crystal, space group, system, theory, result
CdHgTe2, "R3m, #160", -, r²SCAN, length of lattice vector a 4.645 Å; length of lattice vector c 22.74 Å
MgRh, -, "thin (110)-oriented layer, ~11 Å thick, outermost Rh replaced by Ni", WC, computed bandgap energy 0.00 eV
Cd2SSe, "Pmn2_1, #31", -, GGA-PBEsol, average volume per atom 26.2 Å3/atom
Cr2AlAs, "P2_1, #4", -, SevenNet-l3i5 (machine-learned potential), Hill-averaged shear modulus GH 58.30 GPa; Young's modulus E in the Hill approximation 155.1 GPa; νH 0.330; isotropic aggregate VP 6.076 km/s; transverse sound velocity vt of the polycrystalline aggregate 3.058 km/s; Debye temperature (elastic) 426.6 K
HfSSe, "P3m1, #156", "isolated sheet, 3L", HSE06@PBE, EA 4.73 eV
Pt4SSe6Te, "P3m1, #156", "substitutional Bi on the Se site (site 3 of 6), sublattice concentration 1/24", PBE+D3(BJ), density of electronic states g(E) within roughly 0.4 eV on either side of the Fermi level 0.293 states/eV per atom
Sn2Ge2SeS2Te, "Pm, #6", -, rev-vdW-DF2, average volume per atom 25.9 Å3/atom
AlCl3, "C2/m, #12", "isolated sheet, number of layers: 1", HSE06@PBE, computed lowest direct bandgap 7.121 eV